DFT results

α-cristobalite SiO$_2$(101) slab bearing 4.9 single silanols (≡Si-OH) per square nanometer of surface, band of the O-H stretch of hydrogen-bonded OH bonded to Si (mixed with the O-H stretch of weakly hydrogen-bonded OH bonded to Hf and Si; the lower in wavenumber of 2 such; one mode per cell) at the reacting site after the step O-HfCl3* + HCOOH → O-HfCl2(O2CH)* + HCl (earlier: HfCl4 binds at O-H and loses Cl as HCl), in-plane cell area of 1.6 nm² by r2SCAN+rVV10 (remark: such values missed their lab check in r2SCAN+rVV10; the product may have lower forms) → wave number (harmonic) 3611 cm-1, harmonic frequency with H replaced by D 2629 cm-1